DFT results

ωB97M-V//ωB97X-D3(BJ) predicts that gaseous NbF2 (name: niobium difluoride) (remark: not checked against measurements) has a vertical IE of 8.06 eV, an adiabatic IP of 7.93 eV, a vertical electron affinity (VEA) of 1.05 eV, an adiabatic electron affinity (AEA) of 1.11 eV and a vertical photodetachment energy of the anion of 1.15 eV.
r2SCAN-D4//ωB97X-D3(BJ) gives gaseous Rh(acac)3 (name: tris(acetylacetonato)rhodium) (remark: not checked against measurements) a vertical IE of 6.94 eV, an adiabatic IP of 6.97 eV, an adiabatic electron affinity (AEA) of 0.43 eV and a vertical photodetachment energy of the anion of 1.69 eV.
r2SCAN-D4//ωB97X-D3(BJ) predicts that gaseous Mo(CO)2(PH3) (name: dicarbonyl(phosphine)molybdenum) (remark: not checked against measurements) has a vertical IE of 7.38 eV, a vertical electron affinity (VEA) of 0.98 eV, an adiabatic electron affinity (AEA) of 1.06 eV and a vertical photodetachment energy of the anion of 1.06 eV.
r2SCAN-D4//ωB97X-D3(BJ) predicts that gaseous SnMe3(NC4H8) (name: trimethyl(pyrrolidino)tin) (remark: not checked against measurements) has a vertical IE of 7.27 eV and an adiabatic IP of 6.51 eV.
ωB97M-V//ωB97X-D3(BJ) gives gaseous MnCl3 (name: manganese trichloride) (remark: not checked against measurements; spin-contaminated) a vertical IE of 11.17 eV.
PBE0-D3(BJ)//ωB97X-D3(BJ) gives gaseous SiF2(SMe) (name: difluoro(methanethiolato)silicon) (remark: not checked against measurements) a vertical IE of 8.85 eV, an adiabatic IP of 7.62 eV, a vertical electron affinity (VEA) of 1.28 eV, an adiabatic electron affinity (AEA) of 2.08 eV and a vertical photodetachment energy of the anion of 2.80 eV.
r2SCAN-D4//ωB97X-D3(BJ) predicts that gaseous SiH2Ph (name: dihydrido(phenyl)silicon) (remark: not checked against measurements) has a vertical IE of 7.55 eV, an adiabatic IP of 6.90 eV, a vertical electron affinity (VEA) of 0.99 eV, an adiabatic electron affinity (AEA) of 1.38 eV and a vertical photodetachment energy of the anion of 1.83 eV.
r2SCAN-D4//ωB97X-D3(BJ) predicts that gaseous MoO2 (name: molybdenum dioxide) (remark: not checked against measurements) has a vertical IE of 8.77 eV, a vertical electron affinity (VEA) of 1.67 eV, an adiabatic electron affinity (AEA) of 1.97 eV and a vertical photodetachment energy of the anion of 2.23 eV.